Simulation summary

DFT (r2SCAN) run on trigonal Mn2MgAs2 [P-3m1] finished: largest atomic magnetic moment = 4.00 μB, saturation magnetic polarisation Js = 0.00 T, FM stabilisation energy against the most favourable competing order = -346 meV per magnetic atom
DFT (r2SCAN) run on monoclinic CdMn4Li2P4 [Pm] finished: largest atomic magnetic moment = 3.81 μB, saturation magnetic polarisation Js = 0.00 T
r²SCAN+rVV10 run on orthorhombic FeGdC2 [Amm2] finished: largest atomic magnetic moment = 6.96 μB, saturation magnetic polarisation Js = 0.00 T, absolute value of the spin polarization at EF = 0.0 %, FM stabilisation energy against the most favourable competing order = -31 meV per magnetic atom
DFT (r2SCAN) run on monoclinic Ag4La4O9 [Cm] finished: largest atomic magnetic moment = 0.75 μB, saturation magnetic polarisation Js = 0.00 T, FM stabilisation energy against the most favourable competing order = -59 meV per magnetic atom
DFT (r2SCAN) run on NbNi2ZnSb2 [I-42d] finished: largest atomic magnetic moment = 0.20 μB, saturation magnetic polarisation Js = 0.06 T, absolute value of the spin polarization at EF = 30 %, FM stabilisation energy against the most favourable competing order = 3 meV per magnetic atom
r²SCAN+rVV10 run on monoclinic FeNiP2S6 [C2] finished: largest atomic magnetic moment = 3.38 μB, saturation magnetic polarisation Js = 0.00 T, FM stabilisation energy against the most favourable competing order = -46 meV per magnetic atom
PBE+U run on FeRhO3 [R3c] finished: largest atomic magnetic moment = 3.77 μB, saturation magnetic polarisation Js = 0.00 T, FM stabilisation energy against the most favourable competing order = -144 meV per magnetic atom
DFT (r2SCAN) run on hollandite-type Cr4KO8 finished: largest atomic magnetic moment = 1.94 μB, saturation magnetic polarisation Js = 0.75 T, absolute value of the spin polarization at EF = 100 % [lab value: saturation moment per atom 0.68 μB]
r²SCAN+rVV10 run on triclinic TcMoCl7 [P1] finished: largest atomic magnetic moment = 1.54 μB, saturation magnetic polarisation Js = 0.00 T
r²SCAN+U run on rhombohedral VLu5K6O12 [R3m] finished: largest atomic magnetic moment = 1.23 μB, saturation magnetic polarisation Js = 0.00 T, FM stabilisation energy against the most favourable competing order = -18 meV per magnetic atom
r²SCAN+rVV10 run on tetragonal Co2BeCs2Te4 [P42/nnm] finished: largest atomic magnetic moment = 2.21 μB, saturation magnetic polarisation Js = 0.00 T, FM stabilisation energy against the most favourable competing order = -137 meV per magnetic atom
r²SCAN+U run on orthorhombic VMnKO4 [Cmcm] finished: largest atomic magnetic moment = 4.11 μB, saturation magnetic polarisation Js = 0.00 T, FM stabilisation energy against the most favourable competing order = -5 meV per magnetic atom
r²SCAN+U run on triclinic CrCuF5 [P-1] finished: largest atomic magnetic moment = 2.37 μB, saturation magnetic polarisation Js = 0.00 T, FM stabilisation energy against the most favourable competing order = -28 meV per magnetic atom
r²SCAN+U run on Rb3NiF6 [I4/m] (remark: the magnetic order is undecided) finished: largest atomic magnetic moment = 0.90 μB, saturation magnetic polarisation Js = 0.07 T, FM stabilisation energy against the most favourable competing order = 0.0 meV per magnetic atom
DFT (r2SCAN) run on Mn2HfSb [I4/mmm] finished: largest atomic magnetic moment = 3.82 μB, saturation magnetic polarisation Js = 1.06 T, absolute value of the spin polarization at EF = 19 %, FM stabilisation energy against the most favourable competing order = 23 meV per magnetic atom
r²SCAN+U run on rhombohedral Mn2LiAsO6 [R3] finished: largest atomic magnetic moment = 4.03 μB, saturation magnetic polarisation Js = 0.99 T, FM stabilisation energy against the most favourable competing order = 7 meV per magnetic atom
DFT (PBE) run on triclinic CrNaSiO4 [P1] finished: largest atomic magnetic moment = 2.24 μB, saturation magnetic polarisation Js = 0.00 T, FM stabilisation energy against the most favourable competing order = -127 meV per magnetic atom
DFT (r2SCAN) run on Na2CuF4 [P21/c] finished: largest atomic magnetic moment = 0.77 μB, saturation magnetic polarisation Js = 0.14 T, FM stabilisation energy against the most favourable competing order = 0.0 meV per magnetic atom
DFT (r2SCAN) run on orthorhombic Ir5Co2Fe [Immm] finished: largest atomic magnetic moment = 3.16 μB, saturation magnetic polarisation Js = 0.00 T, absolute value of the spin polarization at EF = 0.0 %, FM stabilisation energy against the most favourable competing order = -79.1 meV per magnetic atom
r²SCAN+rVV10 run on Cs2GdAlTe4 [I-42m] (remark: the magnetic order is undecided) finished: largest atomic magnetic moment = 7.05 μB, saturation magnetic polarisation Js = 0.26 T, FM stabilisation energy against the most favourable competing order = 0.0 meV per magnetic atom
DFT (PBE) run on CrBO3 [C2/c] finished: largest atomic magnetic moment = 2.29 μB, saturation magnetic polarisation Js = 0.00 T, FM stabilisation energy against the most favourable competing order = -64 meV per magnetic atom
DFT (r2SCAN) run on orthorhombic Cd4Ir2Ba13 [Immm] finished: largest atomic magnetic moment = 0.23 μB, saturation magnetic polarisation Js = 0.04 T, FM stabilisation energy against the most favourable competing order = 295 meV per magnetic atom
DFT (r2SCAN) run on hexagonal Sn2Cu2VTi [P63/mmc] finished: largest atomic magnetic moment = 2.26 μB, saturation magnetic polarisation Js = 0.00 T, absolute value of the spin polarization at EF = 0.0 %, FM stabilisation energy against the most favourable competing order = -5.4 meV per magnetic atom
r²SCAN+U run on rhombohedral Cr2O3F3 [R3] (remark: the magnetic order is undecided) finished: largest atomic magnetic moment = 2.23 μB, saturation magnetic polarisation Js = 0.39 T, FM stabilisation energy against the most favourable competing order = 0.0 meV per magnetic atom